hexagonal Pb₃SeTe₂ (P6̄m2) (at the lattice parameters of Ca₃SeTe₂) was studied in PET-OMat-S (machine-learned potential), where its bulk elastic modulus equals 56 GPa.
ZrNi3 (Pm-3m) was studied in EAM (force field), where its bulk elastic modulus equals 134 GPa.
cubic lithium thioantimonate (P4̄3m) was studied in DFT (LDA), where its bulk elastic modulus equals 10 GPa.
trigonal KAgBr₂ (P3̄m1) was studied in PET-MAD-S 1.6 (machine-learned potential), where its bulk elastic modulus equals 26 GPa.
Within Stillinger-Weber (force field), trigonal Hg₂ZnTe₃ (P3m1) is found to have a bulk elastic modulus of 46 GPa.
Within SevenNet-0 (machine-learned potential), tetragonal HgBa₂Ca₂Mn₃O₈ (P4/mmm) is found to have a bulk elastic modulus of 39 GPa.
monoclinic In₂SbBr (Cm) was studied in PBE+D3(BJ), where its bulk elastic modulus equals 16 GPa.
orthorhombic Pt₃Zn₅ (Pmm2) was studied in MACE-MPA-0 (machine-learned potential), where its bulk elastic modulus equals 133 GPa.
Within PET-OMAD-S (machine-learned potential), orthorhombic V₂Nb₃CN₄ (Immm) is found to have a bulk elastic modulus of 287 GPa.
monoclinic Hf₄S₅Te₃ (Cm) was studied in PET-OMat-S (machine-learned potential), where its bulk elastic modulus equals 38 GPa.
orthorhombic HfPtSi₂ (Pmn2₁) was studied in PET-MAD-S 1.6 (machine-learned potential), where its bulk elastic modulus equals 160 GPa.
Within DFT-PBE, rhombohedral lithium indium oxide (R3̄m) is found to have a bulk elastic modulus of 94 GPa.
Within SevenNet-0 (machine-learned potential), PdCuSn2 (Pnnm) is found to have a bulk elastic modulus of 98 GPa.
tetragonal TiVCN (P4/mmm) was studied in DFT-PBEsol, where its bulk elastic modulus equals 310 GPa.
rhombohedral Pt₃PdFe₃ (R3) was studied in EAM (force field), where its bulk elastic modulus equals 225 GPa.
Within PET-OMat-S (machine-learned potential), monoclinic Pt₄GeSi (C2/m) is found to have a bulk elastic modulus of 187 GPa.